{"formula": "hexagonal Sn₃Dy₁₀Sb₃", "sg": "P6̄2m", "xc": "r2SCAN+rVV10", "Wulff shape elongation": 1, "ECS flatness": 1.12, "area fraction of the dominant facet family in the Wulff shape [%]": 39, "weighted surface energy of the Wulff shape [J m⁻²]": 1.28, "formation energy of a 5 nm nanoparticle [eV atom⁻¹]": -0.728, "degree of sphericity of the equilibrium crystal habit": 0.96}
{"formula": "orthorhombic CuAsTe", "sg": "Pnma", "xc": "r2SCAN+rVV10", "Wulff shape elongation": 1.02, "ECS flatness": 1.028, "weighted surface energy of the Wulff shape [J m⁻²]": 0.53, "formation energy of a 5 nm nanoparticle [eV atom⁻¹]": 0.055, "degree of sphericity of the equilibrium crystal habit": 0.94}
{"formula": "tetragonal ZnCdTe₂", "sg": "P4̄m2", "xc": "r2SCAN+rVV10", "Wulff shape elongation": 1, "ECS flatness": 1.02, "area fraction of the dominant facet family in the Wulff shape [%]": 66, "weighted surface energy of the Wulff shape [J m⁻²]": 0.40, "formation energy of a 5 nm nanoparticle [eV atom⁻¹]": -0.412, "degree of sphericity of the equilibrium crystal habit": 0.91}
{"formula": "orthorhombic Sc₄SbS₂", "sg": "Cmcm", "xc": "r²SCAN", "Wulff shape elongation": 1.24, "ECS flatness": 1.02, "area fraction of the dominant facet family in the Wulff shape [%]": 57, "weighted surface energy of the Wulff shape [J m⁻²]": 0.912, "formation energy of a 5 nm nanoparticle [eV atom⁻¹]": -1.426, "degree of sphericity of the equilibrium crystal habit": 0.89}
{"formula": "alpha-Sn₃Co", "xc": "r2SCAN+rVV10", "Wulff shape elongation": 1.05, "ECS flatness": 1.27, "area fraction of the dominant facet family in the Wulff shape [%]": 21, "weighted surface energy of the Wulff shape [J m⁻²]": 0.894, "formation energy of a 5 nm nanoparticle [eV atom⁻¹]": 0.186, "degree of sphericity of the equilibrium crystal habit": 0.94}
{"formula": "orthorhombic ZrSc₄Y", "sg": "Amm2", "xc": "r²SCAN", "Wulff shape elongation": 1.03, "ECS flatness": 1.03, "area fraction of the dominant facet family in the Wulff shape [%]": 32, "weighted surface energy of the Wulff shape [J m⁻²]": 1.25, "formation energy of a 5 nm nanoparticle [eV atom⁻¹]": 0.294, "degree of sphericity of the equilibrium crystal habit": 0.96}
{"formula": "delta-Sb₂Te", "xc": "r2SCAN+rVV10", "Wulff shape elongation": 1, "ECS flatness": 2.11, "area fraction of the dominant facet family in the Wulff shape [%]": 46, "weighted surface energy of the Wulff shape [J m⁻²]": 0.35, "formation energy of a 5 nm nanoparticle [eV atom⁻¹]": 0.034, "degree of sphericity of the equilibrium crystal habit": 0.82}
{"formula": "hexagonal In₃Ir₂Sc₃", "sg": "P6̄2m", "xc": "r²SCAN", "Wulff shape elongation": 1, "ECS flatness": 1.049, "area fraction of the dominant facet family in the Wulff shape [%]": 54, "weighted surface energy of the Wulff shape [J m⁻²]": 1.28, "formation energy of a 5 nm nanoparticle [eV atom⁻¹]": -0.555, "degree of sphericity of the equilibrium crystal habit": 0.95}
{"formula": "D03-ordered CoFe₃", "xc": "r²SCAN", "Wulff shape elongation": 1, "ECS flatness": 1, "weighted surface energy of the Wulff shape [J m⁻²]": 2.69, "formation energy of a 5 nm nanoparticle [eV atom⁻¹]": 0.122, "degree of sphericity of the equilibrium crystal habit": 0.98}
{"formula": "monoclinic GaFeMn₄", "sg": "C2/m", "xc": "r²SCAN", "Wulff shape elongation": 1.06, "ECS flatness": 1, "weighted surface energy of the Wulff shape [J m⁻²]": 1.78, "formation energy of a 5 nm nanoparticle [eV atom⁻¹]": 0.078, "degree of sphericity of the equilibrium crystal habit": 0.94}
{"formula": "tetragonal AlCoFe₆", "sg": "P4/mmm", "xc": "r²SCAN", "Wulff shape elongation": 1, "ECS flatness": 1.055, "weighted surface energy of the Wulff shape [J m⁻²]": 2.47, "formation energy of a 5 nm nanoparticle [eV atom⁻¹]": 0.088, "degree of sphericity of the equilibrium crystal habit": 0.97}
{"formula": "Zr₂Dy₂O₇ pyrochlore", "xc": "r²SCAN", "remark": "with most of the surface rearranged", "Wulff shape elongation": 1, "ECS flatness": 1, "area fraction of the dominant facet family in the Wulff shape [%]": 86, "weighted surface energy of the Wulff shape [J m⁻²]": 1.17, "formation energy of a 5 nm nanoparticle [eV atom⁻¹]": -3.676, "degree of sphericity of the equilibrium crystal habit": 0.93}
{"formula": "orthorhombic TaYN₂", "sg": "Pnma", "xc": "r²SCAN", "Wulff shape elongation": 1.07, "ECS flatness": 1.27, "area fraction of the dominant facet family in the Wulff shape [%]": 44, "weighted surface energy of the Wulff shape [J m⁻²]": 1.82, "formation energy of a 5 nm nanoparticle [eV atom⁻¹]": -1.447, "degree of sphericity of the equilibrium crystal habit": 0.92}
{"formula": "Y3C4", "sg": "P4/mnc", "xc": "r²SCAN", "Wulff shape elongation": 1.25, "ECS flatness": 1, "area fraction of the dominant facet family in the Wulff shape [%]": 42, "weighted surface energy of the Wulff shape [J m⁻²]": 1.35, "formation energy of a 5 nm nanoparticle [eV atom⁻¹]": -0.308, "degree of sphericity of the equilibrium crystal habit": 0.91}
{"formula": "hexagonal dihafnium sulfide (Hf₂S)", "sg": "P6₃/mmc", "xc": "r²SCAN", "Wulff shape elongation": 1, "ECS flatness": 1.17, "area fraction of the dominant facet family in the Wulff shape [%]": 35, "weighted surface energy of the Wulff shape [J m⁻²]": 1.772, "formation energy of a 5 nm nanoparticle [eV atom⁻¹]": -0.895, "degree of sphericity of the equilibrium crystal habit": 0.93}
{"formula": "hexagonal Ru₇Co", "sg": "P6̄m2", "xc": "r²SCAN", "Wulff shape elongation": 1, "ECS flatness": 1.07, "weighted surface energy of the Wulff shape [J m⁻²]": 3.05, "formation energy of a 5 nm nanoparticle [eV atom⁻¹]": 0.389, "degree of sphericity of the equilibrium crystal habit": 0.96}